Simulation summary

Q: What does DFT-PBEsol give for tetragonal Nb2WB2 (space group P4/mbm)?
A: The elastic shear modulus is 205 GPa and the Young's modulus E is 499 GPa.

Q: What does r2SCAN+rVV10 give for tetragonal Ag14Te (space group P4/nmm)?
A: The formation energy per atom is -0.01 eV atom⁻¹.

Q: What does r2SCAN+U, at the ground state's structure give for orthorhombic Sr2Si5N8 (space group Pnma)?
A: The estimated depth of the Ce³⁺ 5d level below the conduction band edge is 1.25 eV.

Task: estimate the RPBE result for the orthorhombic LiNi5Sn3 (110) surface (space group Cmcm).
Answer: RPBE adsorption energy of O 0.00 eV